Q: What does a mean-field microkinetic model on RPBE//rev-vdW-DF2 (worse than guessing on published processes) give for thermal ALD of TiSi on Si-terminated TiSi(210) (axes b < c < a) from Ti(N(CH3)2)3Cp, then SiH4 (doses: 10 Pa for 2 s then 100 Pa for 10 s, with 5 s purges) (remark: this model missed its lab check; the model has no sink for the precursor's carbon, so any that stays limits growth; no growth of TiSi; that may be false, as this functional puts deposition too far uphill)?
A: The net growth per cycle of silicon at a deposition temperature of 100 °C is 0.00 atoms/nm², the net growth per cycle of titanium at a deposition temperature of 100 °C is 0.00 atoms/nm², the net growth per cycle of silicon at a deposition temperature of 200 °C is 0.00 atoms/nm², the net growth per cycle of titanium at a deposition temperature of 200 °C is 0.00 atoms/nm², the net growth per cycle of silicon at a deposition temperature of 300 °C is 0.00 atoms/nm² and the net growth per cycle of titanium at a deposition temperature of 300 °C is 0.00 atoms/nm².